Calculated properties

PBE+D3(BJ) predicts that an isolated sheet of GeP (germanium phosphide) (C2/m) (3 layers thick) has a cleavage energy E_cl of 0.6 J/m^2.